First-principles data

Calculations on (HfO2)0.533(TiO2)0.244(La2O3)0.111(BaO)0.111 glass with r2SCAN+rVV10 (remark: a learned potential made the glass) yield a mean Born effective charge of barium of 2.86 e, a mean Born effective charge of hafnium of 4.86 e, a mean Born effective charge of lanthanum of 4.24 e, a mean Born effective charge of oxygen of -2.45 e and a mean Born effective charge of titanium of 4.34 e.

Calculations on (SiO2)0.529(B2O3)0.257(Al2O3)0.213 glass with r2SCAN+rVV10 (remark: a learned potential made the glass) yield a mean Born effective charge of aluminum of 2.72 e, a mean Born effective charge of boron of 2.17 e, a mean Born effective charge of oxygen of -1.61 e and a mean Born effective charge of silicon of 3.19 e.

With r2SCAN+rVV10, we obtain for amorphous In20As8Te72 (remark: a learned potential made the glass) a mean Born effective charge of arsenic of 1.36 e, a mean Born effective charge of indium of 2.98 e and a mean Born effective charge of tellurium of -0.98 e.

With r2SCAN+rVV10, we obtain for (Ta2O5)0.75(Al2O3)0.25 glass (remark: a learned potential made the glass) a mean Born effective charge of aluminum of 3.27 e, a mean Born effective charge of oxygen of -2.29 e and a mean Born effective charge of tantalum of 5.79 e.

With r2SCAN+rVV10, we obtain for amorphous Hf64Si20Zr16 oxynitride with 12% N (remark: a learned potential made the glass) a mean Born effective charge of hafnium of 4.88 e, a mean Born effective charge of nitrogen of -2.92 e, a mean Born effective charge of oxygen of -2.39 e, a mean Born effective charge of silicon of 3.58 e and a mean Born effective charge of zirconium of 4.92 e.

With r2SCAN+rVV10, we obtain for As40Se60 glass (at.%) (remark: a learned potential made the glass) a mean Born effective charge of arsenic of 1.72 e and a mean Born effective charge of selenium of -1.15 e.

With r2SCAN+rVV10, we obtain for (HfO2)0.615(Al2O3)0.183(SiO2)0.201 glass (remark: a learned potential made the glass) a mean Born effective charge of aluminum of 2.96 e, a mean Born effective charge of hafnium of 4.76 e, a mean Born effective charge of oxygen of -2.16 e and a mean Born effective charge of silicon of 3.48 e.

With r2SCAN+rVV10, we obtain for (In2O3)0.587(HfO2)0.333(SnO2)0.079 glass (remark: a learned potential made the glass) a mean Born effective charge of hafnium of 4.85 e, a mean Born effective charge of indium of 3.30 e, a mean Born effective charge of oxygen of -2.24 e and a mean Born effective charge of tin of 4.00 e.